DFT results

With LAK on r²SCAN geometries, we obtain for an O atom (bonded to 1 In, 1 Ga and 1 Zn; 3.94 Å from the defect) at an O vacancy (charge +2; the missing O was bonded to 1 In and 2 Zn; nearest metals Zn at 2.2 Å, In at 2.4 Å, Zn at 3.0 Å, Ga at 3.1 Å and Ga at 3.2 Å) in underdense amorphous InGaZnO4 of density 5.24 g/cm³ (remark: such values missed their lab check; a learned potential made the glass) an electric quadrupole coupling constant C_Q of the O-17 nucleus of 3.89 MHz.